Calculated properties

Na on In's site in ZnInGaO4 (space group R3m) (ordered model, neutral, averaged over directions) was studied in HSE06 (partly with r2SCAN force constants) + T-matrix and Boltzmann transport (remark: the same calculation in r2SCAN missed its lab check; the real, disordered material conducts heat much less well), where its lattice contribution to the thermal conductivity at 300 K with 1 × 10¹⁷ defects per cm³ equals 24.6 W/(m K), its κ_lat(300 K) at a defect concentration of 1×10¹⁸ cm⁻³ equals 24.5 W/(m K), its lattice thermal conductivity at 300 K for a defect concentration of 1 × 10¹⁹ cm⁻³ equals 23.1 W/(m K), its phononic thermal conductivity at 300 K with 1 × 10²⁰ defects per cubic centimeter equals 16.8 W/(m K) and its 300 K lattice thermal conductivity at a defect density of 1E21 cm-3 equals 7.85 W/(m K). Within r2SCAN ΔSCF on r2SCAN+rVV10 geometries, a surface Hf atom (bonded to 6 O, and to O of the adsorbate; 1.8 Å below the adsorbate-free surface's top heavy atom) beside intact adsorbed COS on hydroxylated (-111) surface of monoclinic HfO2 with 2.3 terminal and 2.3 bridging OH groups per nm² (at a coverage of 0.76/nm²) (remark: its lab check passed, but had no case like this; its calibration, in a metal, may not carry over; at best metastable, as a reacted form is lower; less sure for a transition metal in a compound) is found to have a Hf 4f7/2 binding energy (referenced to the vacuum level of the adsorbate-free surface, calibrated to one measured line) of 21.60 eV. Within PBEsol ΔSCF on HSE06 geometries, an In atom (bonded to 5 O at 2.09 to 2.33 Å; 3.8 Å from the defect's centre; 4.1 Å into the amorphous InGaZn4O7 from the interface) at a Zn vacancy with added H (charge +2; spin moment 1 μB; 2.5 Å into the amorphous InGaZn4O7 from the interface) in a stack of amorphous InGaZn4O7 capped with amorphous HfO2 (remark: atoms' shifts narrowly missed their lab check; one small model of the interface; includes a wider rearrangement of the stack; atoms move off their sites; the passivant doesn't stay bonded at the defect) is found to have an In 3d ΔBE, initial-state part (with defect minus without, same atom) of -0.15 eV and an In 3d ΔBE, final-state part (with defect minus without, same atom) of 0.00 eV. Within r2SCAN, In diffusing by the vacancy mechanism in niobium nitride (Nb4N3) (space group I4/mmm, #139) (on the Nb sublattice, in a pair with one Nb vacancy) (remark: not checked against measurements; activation energies built on it missed their lab check) is found to have an in-plane migration barrier, (001) plane of 3.87 eV, an upper bound on the barrier to 3D long-range migration, Em of 4.29 eV and a highest transition-state energy among the impurity hops, referenced to the ground-state impurity–vacancy complex of 2.61 eV. Within CCSD(T)//ωB97X-D3(BJ), the gas-phase dissociative ionization e⁻ + AsH(NEtMe)2 → AsH(NEtMe)⁺ + NEtMe + 2 e⁻ (remark: not checked against measurements) is found to have a 0 K thermochemical limit for the reaction of 8.94 eV. The reaction B(CH3)3(g) → B(CH3)2* + CH3* (dissociative adsorption) at two bonded surface atoms (bare C and bare C) on diamond (110) face with all other surface sites capped by H atoms (surface supercell of 1.07 nm²) was studied in rev-vdW-DF2//r2SCAN+rVV10 (remark: r2SCAN+rVV10 missed its lab check on barriers; a higher saddle may lie on the way), where its activation energy from the adsorbed state equals 1.21 eV, its apparent barrier referenced to separated reactants equals 0.79 eV, its reverse activation barrier Ea(rev) equals 1.44 eV and its overall reaction barrier, maximum energy rise from any state to a subsequent state equals 1.21 eV. Within r2SCAN+rVV10, the reaction Si-O + NH3 → Si-NH2 + H-O of one molecule with one Si-O bond in amorphous SiO2 (low density) (for one 1.63 Å bond taken as typical, leaving O linking 2 Si at 127°, attacked Si 4-fold coordinated by O, before uptake of the gas molecule) (remark: the glass is a bond-switching model) is found to have a Bader charge on the attacked Si atom of 3.26 e and a Bader effective charge of the departing O atom of -1.62 e. AlH(CH3)2* → Al(CH3)2* + H* on Al/Cu-terminated θ-CuAl2(101) was studied in r2SCAN+rVV10//rev-vdW-DF2 (remark: this method puts whole depositions too far uphill), where its ΔEr (each adsorbed species calculated separately) equals -0.16 eV. Within LAK on r2SCAN geometries, a Ga atom (bonded to 6 O; 3.93 Å from the defect) at an O vacancy (charge 0; the missing O was bonded to 3 Ga; nearest metals Ga at 1.6 Å, Ga at 1.8 Å, Ga at 2.1 Å, Ga at 3.1 Å and Ga at 3.3 Å) in a-Ga2O3 (remark: such values missed their lab check; a learned potential made the glass) is found to have a ⁷¹Ga quadrupolar coupling constant C_Q of 11.4 MHz. Ga on Al's site next to Zn on Al's site in alpha-Al2O3 (space group R-3c) (charge 0, spin 1/2, about C1 symmetry, nucleus: Al with 6 O at 1.83 to 1.98 Å, 1.88 Å from the atom with the most spin) was studied in HSE06 (remark: HSE06, which gave the structure, may spread the hole too far; the isotropic part lacks core polarization), where its isotropic ²⁷Al HFCC equals -21.9 MHz and its ²⁷Al dipolar hyperfine coupling b (A∥ = a_iso + 2b) equals 1.17 MHz. The recoil ejection of SiH from the surface of β-Si3N4(0001) with 6.0 Si-H per nm² alongside 6.0 NH per nm² (entire SiH fragment knocked perpendicularly away from the surface, initially held by 3 Si–N bonds with its Si atom 1.16 Å lower than the highest atom, lateral cell area 1.50 nm², 0 K) was studied in r2SCAN molecular dynamics (remark: not checked against measurements; may be off, as the trajectory didn't conserve energy well), where its outward E_kin of SiH2(NH) after escape (estimate for 19.9 eV recoil) equals 0.12 eV. Within r2SCAN+rVV10//rev-vdW-DF2, the decomposition of surface-bound Si2H6 to surface-bound SiH3SiH2 and H on Si-terminated PtSi(011) (b < a < c) bearing an Cl precoverage of 6.3 per nm² (A = 1.58 nm²) (remark: the same calculation in rev-vdW-DF2 missed its lab check on clean surfaces' barriers; the surface itself rearranges) is found to have an activation energy of the reverse reaction from the separately adsorbed products of 0.46 eV. the first transition state in the aqueous cleavage of the Sc-O bond of Sc(OH)2(H2O)-OSc(OH)2(H2O) (a cluster model of Sc2O3) by HF2⁻ (3 further explicit waters, etchant at 1 mol/L, a path on which the metal first binds the new group; at this point: Sc-F forms) was studied in B3LYP-D4/C-PCM, where its abs(ν_imag) equals 112 cm-1 and its entering group–reaction centre–leaving group angle equals 76 deg. A defect pair of a Hf substitutional on Al and a Hf substitutional on Al in wurtzite AlN (space group P6_3mc, #186) (charge -1, spin 1/2, about Cs symmetry, nucleus: Al with 4 N at 1.86 to 1.90 Å, 3.3 Å from the atom with the most spin, mean of 2 alike) was studied in HSE06 (remark: the isotropic part lacks core polarization), where its smallest-magnitude principal component of A(²⁷Al) equals 15.7 MHz, its aluminum-27 A-tensor principal value ranked second by magnitude equals 15.9 MHz and its ²⁷Al principal hyperfine constant Aii (largest in magnitude) equals 19.7 MHz. Within RPBE//rev-vdW-DF2, Co(CO)3(NO) adsorbed on Si-terminated CoSi2(111) precovered with 5.4 Co per nm² (1.12 nm² cell) (remark: the same calculation in rev-vdW-DF2 missed its lab check on clean surfaces; an adsorbed state may be short-lived; it may split as it lands) is found to have a ΔE_ads (negative for stable adsorption) of -1.24 eV. Within binary-encounter-Bethe (BEB) theory on G0W0 levels//ωB97X-D3(BJ), gaseous ZnEt2(thf) (name: diethyl(tetrahydrofuran)zinc) (remark: not checked against measurements) is found to have an electron ionization (EI) cross-section peak energy of 78 eV. Within PBEsol ΔSCF on r2SCAN+rVV10 geometries, an F atom (in ClF2; bonded to Cl) of reacted ClF3 (split into ClF2 (on O and Zn) and F (on Zn)) on bare w-ZnO(10-10) (at a coverage of 0.75/nm²) (remark: not checked against measurements; other products may be lower; less sure, as electrons probably drifted into a level that the hole pulls down) is found to have an EB(F 1s) minus mean EB of the 3 F bonded to Cl in gaseous ClF3 of -2.99 eV. polar orthorhombic (Pca21) Hf0.5Zr0.5O2 with Sn on 6.25% of the cation sites ((111) film at -2% biaxial strain, one quasi-random Hf15Zr15Sn2O64 cell, lowest unconstrained path found for polarization reversal in 32 formula units) was studied in r2SCAN+rVV10, where its VTS per cation equals 32.95 Å3 and its computed bandgap energy (at the transition state) equals 4.4 eV. Within r2SCAN ΔSCF on r2SCAN+rVV10 geometries, a C atom (in C5H7O2; bonded to H and 2 C) of reacted acetylacetone (enol) (split into C5H7O2 (on Zr) and H (on O)) on hydroxylated monoclinic ZrO2(001) surface (7.5 bridging OH/nm²) (at a coverage of 0.93/nm²) (remark: not checked against measurements; other products may be lower) is found to have a C 1s XPS chemical shift vs. C bonded to H and 2 C in the free acetylacetone (Hacac) molecule of -1.19 eV, an initial-state part of the C 1s shift (relative to C bonded to H and 2 C in gaseous Hacac) of 0.02 eV and a final-state (screening) part of the C 1s shift (relative to C bonded to H and 2 C in gaseous Hacac) of -1.21 eV. The band of the Co-Mo stretch of Mo bonded to two Cl, four Co and O (mixed with the motion of the slab's own bonds; symmetric Co-O stretch of O bonded to two Co and Mo; one mode per cell) at the reacting site after the step MoO2Cl2 → MoOCl2* + O* on pristine Co(0001) (simulation cell of 0.8 nm²) was studied in r2SCAN+rVV10 (remark: the product may have lower forms), where its d_avg of the bonds involved in the stretching mode equals 2.243 Å and its longitudinal Cartesian force constant between the bonded atoms equals 8.2 eV/Å². Within r2SCAN+rVV10//rev-vdW-DF2, the reaction Ru(acac)(CO)2* → Ru(CO)2* + acac* on Al/Ru-terminated RuAl(110) (acac: acetylacetonate) (remark: this method puts whole depositions too far uphill; the slab's lower magnetic state isn't used) is found to have a ΔEr (each adsorbed species calculated separately) of -0.55 eV. The reaction Ti-O + H2S → Ti-SH + H-O of one molecule with one Ti-O bond in TiO2 (amorphous) (one bond chosen for a low-lying TS, d(Ti–O) = 1.88 Å, ∠Ti–O–Ti = 94° and 131° from this bond, 6 O on the attacked Ti, 3 Ti on the leaving O) was studied in rev-vdW-DF2 on r2SCAN+rVV10 geometries (remark: not checked against measurements; a learned potential made the glass; other bonds change too; the search is unsure in glasses with a metal; includes a lasting rearrangement of the glass), where its pre-reactive complex energy relative to the separated reactants (free molecule and empty glass) equals 0.35 eV. Within ωB97M-V//ωB97X-D3(BJ), the gas-phase protonolysis of (EtCp)Rh(CO)2 by CH3OH, giving Rh(CH3O)(CO)2 and EtCpH (EtCpH: 1-ethylcyclopentadiene) is found to have an Eckart transmission coefficient for the highest-energy transition state at 100 °C of 1, an Eckart transmission coefficient for the highest-energy transition state at 200 °C of 1, an Eckart transmission coefficient for the highest-energy transition state at 300 °C of 1 and an Eckart transmission coefficient for the highest-energy transition state at 400 °C of 1. γ-InSe:Cd (R3m) with 6.25% of In replaced by Cd (1.1 × 10^21 cm^-3) (no SOC, bulk layered, periodic neutral dopants at the undoped r2SCAN+rVV10 lattice constants, 3m site beside 3 Se and 1 In, lower half of the layer in z) was studied in TASK on r2SCAN+rVV10 geometries (remark: the same calculation in HSE06 missed its lab check; another form is close in energy, and other methods may prefer it), where its BM shift (undoped host, RBA, same hole density p) equals 0.894 eV, its rigid-band m*_opt of the dopant-free host at matched hole concentration equals 0.694 m0 and its unscreened intraband plasma energy ħω_p of the dopant-free host with the Fermi level rigidly shifted to the same hole density equals 1.45 eV. Within ωB97M-V/SMD//B3LYP-D4, the aqueous cleavage of the Si-N bond of SiF2-NH in the ring SiF2NH(SiH2NH)3 (a cluster model of silicon nitride) by OH⁻ (3 further explicit waters, etchant at 1 mol/L, associative path) (remark: this method missed its lab check; ωB97M-V's Si-N barriers are far below those from measured etch rates) is found to have a largest free energy barrier at 25 °C measured from the reactants or any preceding minimum of 60.3 kJ/mol and a lg(k/s⁻¹) per bond from Eyring theory at 25 °C and c(etchant) = 1 mol/L of 2.2. the short-circuited Mo(110)/Pca2_1-Hf0.5Zr0.5O2(001)/Mo(110) heterostructure (8 cation planes thick, ordered alloy, bcc Mo strained to fit the film, abrupt single-domain model, polarization counted from cubic fluorite, with Hf in place of all the outermost cations at its top interface, polarized away from the top interface) was studied in TASK on r2SCAN+rVV10 geometries (remark: not checked against measurements), where its change in electron barrier height at the top interface relative to the stoichiometric interface equals -0.03 eV. Off-center Cl on Re's site in Al6Re (space group Cmcm) was studied in LAK + defect scattering theory (remark: not checked against measurements; only the initial slope, as a whole at.% may add far less; may depend on the cell's size), where its direction-averaged residual resistivity per atomic percent in the dilute limit equals 162 μΩ cm per at.%. Within PBE0-D3(BJ)//ωB97X-D3(BJ), the gas-phase oxidative addition of Si2H6 to RhH(CO)3 to form RhH(SiH3)2(CO)3 (remark: the same calculation in ωB97M-V missed its lab check on transition metals' reaction enthalpies) is found to have an enthalpy of reaction at 298 K of -98.7 kJ/mol. Within RPBE, N diffusion along the coincidence interface of Mo(110) with bcc Ta(110) (9:8 lattice match, 19.5° rotation, strains of 1.1% and 1.1% in Ta) (remark: the same calculation in r2SCAN missed its lab check; an idealized interface; an atom of the conductor has entered the other material) is found to have a substitutional N energy relative to the most stable N site there of 1.15 eV. Within r2SCAN, an O atom (bonded to 2 Ga and 1 Zn; 2.28 Å from the defect) at an O vacancy with one H 3.1 Å away (charge -1; as H on metal; the missing O was bonded to 3 Ga; the metals nearest to the vacant site are Ga at 1.6 Å, Ga at 2.3 Å, Ga at 2.6 Å, Ga at 3.0 Å and Zn at 3.2 Å) in non-crystalline In–Ga–Zn oxide with [In]:[Ga]:[Zn] = 1:4:1 (remark: such values missed their lab check; a learned potential made the glass; it may ionize in a larger cell; metals trap two of the electrons, and in HSE06 such forms are almost never as stable as charge +1; includes a lasting rearrangement of the glass) is found to have a ¹⁷O quadrupole coupling C_Q (eQV_zz/h) of 5.15 MHz and a quadrupolar asymmetry of 0.69. Within PBEsol ΔSCF on HSE06 geometries, an O atom (bonded to 1 Ga at 1.81 Å and 2 Zn at 1.92 to 1.93 Å; 5.3 Å from the defect's centre; 0.3 Å into the amorphous InGa3Zn2O8 from the interface) at an O vacancy (charge 0; 1.1 Å into the amorphous HfO2 from the interface) in a stack of amorphous InGa3Zn2O8 capped with amorphous HfO2 (remark: atoms' shifts narrowly missed their lab check; one small model of the interface) is found to have a ΔEB(O 1s) relative to the same atom in the defect-free system of 0.04 eV, an O 1s ΔBE, initial-state part (with defect minus without, same atom) of 0.07 eV and an O 1s ΔBE, final-state part (with defect minus without, same atom) of -0.03 eV. HCOO on Ru(0001) + 3.1 Me-amd/nm² precoverage (1.59 nm² cell, Me-amd: N,N'-dimethylacetamidinate) was studied in optB88-vdW//rev-vdW-DF2 (remark: the same calculation in rev-vdW-DF2 missed its lab check on clean surfaces; the clean surface's cell may differ in width), where its change in E_ads with respect to the pristine surface (positive = less strongly bound) equals 0.36 eV.